DFT results

When C on As's site next to Te on As's site in zinc-blende AlAs (F-43m) (charge 0) is calculated with DFT-r2SCAN (remark: such values missed their lab check; one k-point can split like atoms by about 0.3 eV), the mean initial-state As 3d binding energy shift of 2 atoms at 4.4 Å from the defect centre, relative to the pristine crystal is -0.09 eV, the mean initial-state As 3d binding energy shift of 4 atoms at 5.2 Å from the defect centre, relative to the pristine crystal is -0.12 eV, the As 3d initial-state CLS (binding-energy scale, perfect-crystal reference) of one atom at a distance of 5.9 Å from the defect centre is -0.13 eV and the As 3d initial-state CLS (binding-energy scale, perfect-crystal reference) of one atom at a distance of 6.1 Å from the defect centre is 0.15 eV.
When the O_i–O_i defect pair in Mo (Im3̄m, No. 229) (108 atoms in the defect-free supercell) is calculated with PBEsol on rescaled r2SCAN geometries (remark: not checked against measurements; the interaction reaches far, so further shells and periodic images may matter), the binding energy (most stable structure identified, positive for attraction and negative for repulsion) is 0.904 eV.
We ran r2SCAN+rVV10 on an N atom (bonded to 2 H and C) of intact adsorbed aniline on Pd(111) (clean surface) (areal coverage of 0.95 per square nanometer) and found that its smallest bond length d(N–H) is 1.01 angstrom, its d_max(N–H) is 1.02 angstrom, its internuclear distance of the nitrogen-carbon bond is 1.37 angstrom and its Δz above the uppermost heavy atom of the adsorbate-free surface is 2.7 angstrom.
We ran HSE06 ΔSCF on r2SCAN geometries on an yttrium substitutional on aluminum paired with a germanium substitutional on aluminum in alpha-Al₂O₃ (R3̄c, No. 167) (charge -1, atom: Ge with 6 O at 2.06 to 2.32 Å, part of the defect) (remark: such values missed their lab check) and found that its Ge 2p core-level binding energy shift relative to substitutional Ge on the Al site in charge state +1 is -2.96 eV.
When a Ga atom (bonded to 4 O; 3.78 Å from the defect) at interstitial H (charge -1; as a hydroxyl; nearest metals Ga at 2.5 Å, Ga at 2.6 Å, In at 2.9 Å, In at 3.1 Å and Ga at 3.3 Å) in amorphous In-Ga oxide (In:Ga = 1:2) is calculated with DFT-r2SCAN (remark: such values missed their lab check; a learned potential made the glass; it may ionize in a larger cell; metals trap two of the electrons, and in HSE06 such forms are almost never as stable as charge +1), the gallium-71 quadrupolar coupling C_Q is -19.6 MHz and the quadrupolar asymmetry parameter η_Q is 0.77.
When the reactant complex of the gas-phase protolysis Ti(N(CH3)2)4 + CH3CH(CH3)OH → Ti(CH3CH(CH3)O)(N(CH3)2)3 + HN(CH3)2 (multiplicity = 1) is calculated with PW6B95-D3(BJ)//ωB97X-D3(BJ) (remark: not checked against measurements), the enthalpy at 298 K with respect to the infinitely separated reactants is -28.7 kJ mol⁻¹.
We ran PBEsol ΔSCF on r2SCAN geometries on F on O's site next to Sc on Hf's site in monoclinic HfO2 (P21/c) (charge 0, on the O site with 3 Hf at 2.04 to 2.14 Å, atom: F with 2 Hf at 2.13 to 2.25 Å, 1 Sc at 2.19 Å and 4 O at 2.52 to 2.76 Å, part of the defect) (remark: such values missed their lab check, which had only other elements) and found that its F 1s core-level binding energy shift relative to substitutional F on the O site in charge state +1 is -0.51 eV.
When Sr on Ga's site in wurtzite GaN (P63mc) (charge -1, atom: Ga with 4 N at 1.88 to 1.98 Å, 3.2 Å from the defect) is calculated with PBEsol ΔSCF on r2SCAN geometries (remark: such values missed their lab check, which had only other elements), the Ga 2p binding energy shift with respect to the pristine bulk is -0.50 eV.